First-principles data

- gas-phase dissociative electron attachment e⁻ + TiPh(OMe)3 → Ti(OMe)3⁻ + Ph: ωB97M-V//ωB97X-D3(BJ) (remark: not checked against measurements) minimum energy thermochemically required for the reaction at 0 K 2.71 eV
- amorphous In-Ga-Zn-O (In:Ga:Zn = 5:1:6), Zn atom (bonded to 4 O; 3.99 Å from the defect) at interstitial H (charge +1; as a hydroxyl; nearest metals Ga at 2.6 Å, In at 2.7 Å, In at 2.8 Å, In at 2.9 Å and Zn at 3.3 Å): r2SCAN (remark: not checked against measurements; a learned potential made the glass; without the cell's charged background, about 0.2 eV higher per unit of positive charge; with the core hole its sign may differ) initial-state Zn 1s core-level binding energy shift relative to the Zn average in the defect-free film 0.25 eV, Zn 1s binding energy shift in the initial-state approximation, relative to the same atom without the defect -0.02 eV
- gaseous Fe(CO)2(NO)2, name: dicarbonyldinitrosyliron: G0W0@ωB97X-D3(BJ)//ωB97X-D3(BJ) (remark: not checked against measurements; spin-contaminated) electron binding energy of occupied level 19, numbered downward from the highest with degenerate levels taken together 17.7 eV, electron binding energy of occupied level 20, numbered downward from the highest with degenerate levels taken together 19.8 eV, electron binding energy of occupied level 21, numbered downward from the highest with degenerate levels taken together 20.8 eV, electron binding energy of occupied level 22, numbered downward from the highest with degenerate levels taken together 21.3 eV, electron binding energy of occupied level 23, numbered downward from the highest with degenerate levels taken together 22.3 eV, electron binding energy of occupied level 24, numbered downward from the highest with degenerate levels taken together 22.8 eV
- amorphous ternary oxide containing gallium and zinc in a mole ratio of 1 to 5, Ga atom (neighbours O at 1.84, 1.85 and 1.87 Å; H at 1.62 Å; nearest metal Zn at 2.95 Å; 1.62 Å from the defect) at an O vacancy holding two H (charge 0; as two H on metals; the missing O was bonded to 2 Ga and 1 Zn; nearest metals Ga at 1.8 Å, Zn at 2.0 Å, Ga at 2.8 Å, Zn at 3.2 Å and Zn at 3.3 Å): LAK ΔSCF on r2SCAN geometries (remark: not checked against measurements; a learned potential made the glass; includes a lasting rearrangement of the glass) Ga 2p XPS binding energy shift vs. the mean over Ga atoms in the defect-free film 0.42 eV
- bare (111)-oriented platinum surface, O atom (bonded to 3 Pt of the surface) of the adsorbed product of the step OH* → O* + H* (earlier: OH is adsorbed alone), surface coverage 0.94 nm⁻²: RPBE ΔSCF on r2SCAN+rVV10 geometries (remark: not checked against measurements; the program warned about the relaxation's electronic state; the product may have lower forms) O 1s BE shift from O with 2 bonded H neighbors in H₂O vapor (WF of the adsorbate-free surface added) -4.32 eV
- the reaction 1/2 [ScBr3]2(g) + 7/2 Si2Cl6(g) → ScSi(s) + 3 SiBrCl3(g) + 3 SiCl4(g): ωB97M(2) with measured sublimation enthalpies and rev-vdW-DF2's formation energy of the solid (remark: the same calculation in ωB97M-V missed its lab check) reaction enthalpy ΔH at T = 298 K 0.68 eV
- bare (111)-oriented aluminum surface, surface Al atom (bonded to 6 Al, and to Pt of the adsorbate; 0.7 Å above the adsorbate-free surface's top heavy atom) beside the adsorbed product of the step Pt(MeCp)Me3 → Pt(MeCp)Me2* + Me*, surface coverage 0.91 nm⁻²: r2SCAN on r2SCAN+rVV10 geometries (remark: the product may have lower forms) net Bader charge of the aluminum atom in the ground state 0.85 e, Bader charge on Al in the core-hole state, including the charge of the hole -0.36 e
- reaction [Ru(OH)₄(H₂O)₂] + C₂H₅NO₂ ⇌ [Ru(C₂H₄NO₂)(OH)₃(H₂O)] + 2 H₂O in aqueous solution, ligand, in any protonation state: glycinate: PBE0-D3(BJ)/SMD//B3LYP-D4 with 12 explicit outer waters (remark: not checked against measurements, and ωB97M-V/SMD's mean absolute error on binding constants is 2.5 log units) log K value for the reaction at 25 °C 4.4
- TiN/o-ZrO₂/TiN stack in short circuit ((001)-oriented Pca2_1 film, Ti-terminated (111) electrodes), 8 cation planes thick, rock-salt TiN strained to fit the film, abrupt single-domain model, polarization counted from cubic fluorite, with 1/2 O removed and 1/2 F added for each outermost cation at its top interface, polarized away from the top interface: r2SCAN+rVV10 (remark: the same calculation in HSE06 missed its lab check; a band edge is near the Fermi level in r2SCAN+rVV10, so carriers may spill into the film; electrons in the film probably pin an interface's barrier) n-type Schottky barrier with polarisation pointing away from the interface 0.77 eV, n-type SBH (polarization into the interface) 0.24 eV, hole barrier height for polarization directed away from the interface 3.67 eV, hole Schottky barrier height with polarization pointing toward the interface 4.19 eV
- the reaction CH3CH2OH* → CH3CHOH* + H* on Mo(110) precovered with 4.5 N(CH3)2 per nm², 1.12 nm² cell: optB88-vdW//rev-vdW-DF2 (remark: the same calculation in rev-vdW-DF2 missed its lab check on clean surfaces' barriers; the layer rearranges into a higher form than its reference, and a lower one may exist; it binds differently on the clean surface) change in apparent activation energy relative to the clean surface, both measured from the gas phase 0.64 eV
- polar orthorhombic (Pca21) HfO2 with Ga on 9.38% of the cation sites and V on 9.38% of the cation sites, stress-free, one quasi-random Hf26Ga3V3O64 cell, single domain, axis 1 the long one and 3 along the polarization as counted from fluorite: LDA (remark: not checked against measurements) C11 322 GPa, C22 376 GPa, C33 373 GPa, C23 134 GPa, C13 106 GPa, C12 141 GPa
- bare (0001) surface of hexagonal La₂O₃, band of the rock of CH3 bonded to N (the 2nd highest in wavenumber of 4 such; 2 modes per cell) at the reacting site after the step SiMe3(NMe2) → SiMe3* + NMe2*, 1.2 nm² per periodic cell: PBEsol (remark: such values missed their lab check in r2SCAN+rVV10; the product may have lower forms) intensity-weighted harmonic frequency ΣI_iω_i/ΣI_i 1093 cm-1
- XeF₂ on fluorinated bixbyite In₂O₃(111) (3.4 bridging F/nm²), adsorbed as the whole molecule, 0.56 per square nanometre: r2SCAN+rVV10 (remark: at best metastable, as a reacted form is lower in r2SCAN+rVV10) q_ads (Bader, net) 0.02 e, adsorbate-induced shift of the vacuum level -0.28 eV
- zircon-type ZrSiO₄, complex formed by an Y substitutional on Zr and an O vacancy (YZr–VO), charge 0, spin 1/2, about Cs symmetry, nucleus: Zr with 7 O at 2.08 to 2.25 Å, 3.14 Å from the atom with the most spin: PBEsol on HSE06 geometries (remark: this charge is never the stable one; the isotropic part lacks core polarization) anisotropic component (A∥ − A_iso)/2 of the ⁹¹Zr hyperfine tensor -3.31 MHz
- SiGe (F-43m) at a substitutional V doping level of 3.7×10²⁰ cm⁻³ (Ge-site dopant fraction x = 1.56%), ordered alloy supercell, periodic charge-neutral doping, pristine r2SCAN lattice constants, SOC not included: r2SCAN (remark: not checked against measurements) supercell magnetic moment per dopant atom 2.3 μ_B, spin magnetic moment at the V site 1.91 μ_B, local magnetic moment on the neighbors of V -0.11 μ_B
- diamond-cubic Ge (Fd-3m), C on Ge's site next to N on Ge's site, at the measured lattice, charge -2, spin 1/2, about C1 symmetry, nucleus: Ge with 4 Ge at 2.45 to 2.53 Å, 2.53 Å from the atom with the most spin: DD-PBE0 on HSE06 geometries (remark: probably depends on the cell's size) Voronoi spin population of the atom 0.059 electrons